First-principles data

Calculations on rutile GeO2 (P42/mnm) with Nb on 2.08% of the Ge sites (7.5×10²⁰ cm⁻³) (periodic array of neutral dopants, at the undoped r2SCAN lattice, no spin-orbit coupling) with TASK on r2SCAN geometries (remark: not checked against measurements) yield a computed band centre of the majority-spin Nb d impurity band in the band gap above the VBM of 2.74 eV, a computed low-energy edge of the majority-spin niobium d level in the forbidden gap, referenced to the valence band top of 2.73 eV, a computed upper edge of the majority-spin Nb d in-gap level relative to the VBM of 2.74 eV, an occupation of the in-gap Nb d level in the majority-spin channel of 100 % and a Nb contribution to the Nb d level within the band gap, majority-spin channel of 80 %.
Calculations on α-Ga2O3 (R-3c) with Nb on 6.25% of the Ga sites (2.6×10²¹ cm⁻³) (periodic array of neutral dopants, at the undoped r2SCAN lattice, no spin-orbit coupling) with LAK on r2SCAN geometries (remark: not checked against measurements) yield a computed band centre of the majority-spin Nb d impurity band in the band gap above the VBM of 4.08 eV, a computed low-energy edge of the majority-spin niobium d level in the forbidden gap, referenced to the valence band top of 4.05 eV, a computed upper edge of the majority-spin Nb d in-gap level relative to the VBM of 4.12 eV, an occupation of the in-gap Nb d level in the majority-spin channel of 100 % and a Nb contribution to the Nb d level within the band gap, majority-spin channel of 80 %.